Calculations on Sc$_{3}$SbTe$_{2}$ (space group C2/c) with r2SCAN+rVV10 yield a nearest-neighbour Sc–Sb distance of 2.86 Å and a nearest-neighbour Sc–Te distance of 2.93 Å.
Calculations on Ti$_{5}$Pd$_{5}$Cu$_{2}$ (space group C2/m) with r2SCAN meta-GGA yield a V$_{zz}$(Cu) of 1.99 ×10²¹ V/m², a Cu quadrupolar asymmetry parameter η$_{Q}$ of 0.74, a Cu quadrupolar coupling constant C$_{Q}$ (absolute value) of 10.6 MHz and a maximum copper nuclear quadrupole resonance (NQR) frequency of 5.76 MHz.
Calculations on LaPd$_{4}$As$_{3}$ (space group P4/mmm) with r2SCAN meta-GGA yield a number of 5d electrons per lanthanum atom in filled states of 2.1, a centroid of the occupied La 5d PDOS (E$_{F}$ = 0) of -2.90 eV, a number of 4f electrons per lanthanum atom in filled states of 0.2, a centroid of the occupied La 4f PDOS (E$_{F}$ = 0) of -2.15 eV, a number of 4d electrons per palladium atom in filled states of 9.2 and a centroid of the occupied Pd 4d PDOS (E$_{F}$ = 0) of -3.25 eV.
Calculations on Rb$_{4}$AgI$_{2}$Br (space group P2/m) with r2SCAN+rVV10 yield a number of 4p electrons per rubidium atom in filled states of 6.0, a normalized first moment of the occupied Rb 4p projected density of states about the VBM of -11.11 eV, a number of 4d electrons per silver atom in filled states of 10, a normalized first moment of the occupied Ag 4d projected density of states about the VBM of -2.85 eV, a number of 5p electrons per iodine atom in filled states of 5.7 and a normalized first moment of the occupied I 5p projected density of states about the VBM of -2.16 eV.